Simulation summary

Formula	Case	Functional	Result
bare p(2×2) buckled-dimer (100) surface of germanium modified by adding 3.1 HBr per square nanometer	recoil ejection of Br from the surface, 1.28 nm² slab at 0 K, outermost Br with 1 bond to substrate Ge, launched at 3.901 eV along the outward normal, single run	r²SCAN molecular dynamics	Br restoring force (t = 18.39 fs) 1.98 eV/Å; Br restoring force (t = 38.19 fs) 1.80 eV/Å; Br restoring force (t = 62.39 fs) 1.43 eV/Å; Br restoring force (t = 93.19 fs) 0.88 eV/Å; Br restoring force (t = 132.79 fs) 0.35 eV/Å
initially clean Cu(110) surface with Br at a coverage of 5.6 × 10¹⁴ cm⁻²	recoil ejection of Br from the surface, 3.989 eV Br recoil perpendicular to and away from the surface, outermost site, 2 Br–Cu surface bonds, cell area 0.72 nm², 0 K, one run	r²SCAN molecular dynamics	Br restoring force (t = 17.16 fs) 1.97 eV/Å; Br restoring force (t = 37.75 fs) 1.80 eV/Å; Br restoring force (t = 62.96 fs) 1.22 eV/Å; Br restoring force (t = 88.48 fs) 0.73 eV/Å; Br restoring force (t = 123.79 fs) 0.34 eV/Å